Calculated properties

With DFT (PBEsol), we obtain for W_4 on tetragonal W₂N (β-Mo₂N type), clean (001) surface (remark: the surface is metastable, as it has a lower form; the same calculation in r2SCAN+rVV10 missed its lab check; reactions weren't searched for, so a lower one may exist) an energy difference E(surface bonds broken) − E(lowest intact form) of -3.55 eV.
With r2SCAN+rVV10, we obtain for Pt_5 on bare wz-ZnO(10-10) (remark: this method missed its lab check; reactions weren't searched for, so a lower one may exist) an energy difference E(surface bonds broken) − E(lowest intact form) of -0.04 eV.
With r2SCAN+rVV10, we obtain for Al ad-cluster of 2 atoms on Si(111) with full H termination, one H to each top Si atom (remark: this method missed its lab check; reactions weren't searched for, so a lower one may exist) an energy difference E(surface bonds broken) − E(lowest intact form) of -1.27 eV.
Calculations on a 5-atom Ti cluster on α-cristobalite SiO₂(101) at 4.9 F nm⁻² with r2SCAN+rVV10 (remark: this method missed its lab check; reactions weren't searched for, so a lower one may exist) yield an energy difference E(surface bonds broken) − E(lowest intact form) of -3.37 eV.
Calculations on a 2-atom Cu cluster on bare bixbyite In2O3(111) with r2SCAN+rVV10 (remark: this method missed its lab check; reactions weren't searched for, so a lower one may exist) yield an energy difference E(surface bonds broken) − E(lowest intact form) of -0.24 eV.
Calculations on the W5 cluster on a (0001)-oriented α-Al₂O₃ substrate fluorinated to a surface density of 15.3 bridging F/nm² with r2SCAN+rVV10 (remark: this method missed its lab check; reactions weren't searched for, so a lower one may exist) yield an energy difference E(surface bonds broken) − E(lowest intact form) of -1.22 eV.
Calculations on a 2-atom Pt cluster on TiN(111), with a full layer of O in the places of the next N with r2SCAN+rVV10 (remark: an idealized termination; this method missed its lab check; reactions weren't searched for, so a lower one may exist) yield an energy difference E(surface bonds broken) − E(lowest intact form) of -2.30 eV.
Calculations on the clean TaC(100) surface with an adsorbed Ta_3 cluster with r2SCAN+rVV10 (remark: this method missed its lab check; reactions weren't searched for, so a lower one may exist) yield an energy difference E(surface bonds broken) − E(lowest intact form) of -0.20 eV.
Calculations on a 2-atom Mo cluster on bare Si0.5Ge0.5(100), with buckled dimers (p(2×2)) with r2SCAN+rVV10 (remark: this method missed its lab check; reactions weren't searched for, so a lower one may exist) yield an energy difference E(surface bonds broken) − E(lowest intact form) of -0.73 eV.
Calculations on a 6-atom cobalt cluster supported on monolayer HfS₂ in the 1T phase with r2SCAN+rVV10 (remark: this method missed its lab check; reactions weren't searched for, so a lower one may exist) yield an energy difference E(surface bonds broken) − E(lowest intact form) of -0.64 eV.
With r2SCAN+rVV10, we obtain for the clean GaN(10-10) surface with an adsorbed Ta_5 cluster (remark: this method missed its lab check; reactions weren't searched for, so a lower one may exist) an energy difference E(surface bonds broken) − E(lowest intact form) of -1.82 eV.
Calculations on Pt_n (n = 4) on O-precovered Ru(0001) (¼ ML O in hcp hollows, 2×2 periodicity) with r2SCAN+rVV10 (remark: the slab's magnetism may be an artefact; this method missed its lab check; reactions weren't searched for, so a lower one may exist) yield an energy difference E(surface bonds broken) − E(lowest intact form) of -0.20 eV.
With r2SCAN+rVV10, we obtain for a supported W_3 cluster on NH₂- and NH-covered β-Si₃N₄(10-10) (4.5 and 4.5 per nm², respectively) (remark: this method missed its lab check; reactions weren't searched for, so a lower one may exist) an energy difference E(surface bonds broken) − E(lowest intact form) of -0.44 eV.
Calculations on a supported Ta_2 cluster on a single layer of WSe₂ with r2SCAN+rVV10 (remark: this method missed its lab check; reactions weren't searched for, so a lower one may exist) yield an energy difference E(surface bonds broken) − E(lowest intact form) of -4.85 eV.
Calculations on the clean TiC(100) surface with an adsorbed Co_4 cluster with r2SCAN+rVV10 (remark: this method missed its lab check; reactions weren't searched for, so a lower one may exist) yield an energy difference E(surface bonds broken) − E(lowest intact form) of -0.43 eV.
Calculations on the clean InP(110) surface with an adsorbed Ag_5 cluster with r2SCAN+rVV10 (remark: this method missed its lab check; reactions weren't searched for, so a lower one may exist) yield an energy difference E(surface bonds broken) − E(lowest intact form) of -0.25 eV.
With r2SCAN+rVV10, we obtain for a 5-atom Ru cluster on monolayer 1T-SnS2 (remark: this method missed its lab check; reactions weren't searched for, so a lower one may exist) an energy difference E(surface bonds broken) − E(lowest intact form) of -3.78 eV.
Calculations on a 2-atom Ta cluster on monolayer WS2 with r2SCAN+rVV10 (remark: this method missed its lab check; reactions weren't searched for, so a lower one may exist) yield an energy difference E(surface bonds broken) − E(lowest intact form) of -0.86 eV.
With r2SCAN+rVV10, we obtain for a 5-atom W cluster on Ag(111) (remark: this method missed its lab check; reactions weren't searched for, so a lower one may exist) an energy difference E(surface bonds broken) − E(lowest intact form) of -2.31 eV.
With r2SCAN+rVV10, we obtain for a supported W_6 cluster on a single layer of MoS₂ (remark: this method missed its lab check; reactions weren't searched for, so a lower one may exist) an energy difference E(surface bonds broken) − E(lowest intact form) of -2.25 eV.
With DFT (PBEsol), we obtain for 6-atom W cluster on the Ti(0001) surface (remark: the slab's magnetism may be an artefact; the same calculation in r2SCAN+rVV10 missed its lab check; reactions weren't searched for, so a lower one may exist) an energy difference E(surface bonds broken) − E(lowest intact form) of -0.49 eV.
Calculations on a 5-atom Ir cluster on monolayer 1T-PtSe2 with r2SCAN+rVV10 (remark: this method missed its lab check; reactions weren't searched for, so a lower one may exist) yield an energy difference E(surface bonds broken) − E(lowest intact form) of -1.97 eV.
Calculations on Ta_6 on clean monoclinic HfO₂(-111) with r2SCAN+rVV10 (remark: this method missed its lab check; reactions weren't searched for, so a lower one may exist) yield an energy difference E(surface bonds broken) − E(lowest intact form) of 0.01 eV.
With r2SCAN+rVV10, we obtain for a supported Mo_2 cluster on a single layer of MoTe₂ (remark: this method missed its lab check; reactions weren't searched for, so a lower one may exist) an energy difference E(surface bonds broken) − E(lowest intact form) of -5.27 eV.
With r2SCAN+rVV10, we obtain for a supported Ru_2 cluster on a single layer of MoSe₂ (remark: this method missed its lab check; reactions weren't searched for, so a lower one may exist) an energy difference E(surface bonds broken) − E(lowest intact form) of -2.03 eV.
Calculations on a 2-atom Mo cluster on bare cubic TaN(100), distorted with DFT (PBEsol) (remark: a soft, vacancy-free slab, unlike the real crystal; the same calculation in r2SCAN+rVV10 missed its lab check; reactions weren't searched for, so a lower one may exist) yield an energy difference E(surface bonds broken) − E(lowest intact form) of -0.27 eV.
With RPBE, we obtain for a 6-atom Mo cluster on Co(0001) (remark: the same calculation in r2SCAN+rVV10 missed its lab check; reactions weren't searched for, so a lower one may exist) an energy difference E(surface bonds broken) − E(lowest intact form) of -0.27 eV.